DFT results

When an O atom (bonded to H and C, and to Ta of the surface) of intact adsorbed MeOH on clean c-TaN(100) with a distorted structure (θ = 0.65 nm⁻²) is calculated with r²SCAN+rVV10 (remark: the thin slab distorts; the surface is metastable, as it has a lower form), the O-H bond distance is 0.98 angstrom, the O-C bond distance is 1.44 angstrom, the adsorbate–surface O–Ta bond length is 2.23 angstrom and the z coordinate relative to the highest non-hydrogen atom of the slab without adsorbate is 1.6 angstrom.
When a surface O atom (bonded to H and 2 Al, and to Sn of the adsorbate; donating 2 H bonds to O; 0.1 Å above the adsorbate-free surface's top heavy atom) beside reacted SnF4 (split into F3HOSn (with OH from the slab, on O) and F (on Al)) on (0001)-oriented α-Al2O3 with its surface hydroxylated to 15.3 bridging OH per nm² (θ = 0.73 nm⁻²) is calculated with r²SCAN+rVV10 (remark: other products may be lower), the O-H bond distance is 1.00 angstrom, the minimum bond distance r_min(O–Al) is 1.92 angstrom, the longest O–Al bond is 2.24 angstrom, the O–Sn(ads) bond length is 2.07 angstrom and the H···O length of the shortest donated hydrogen bond is 1.86 angstrom.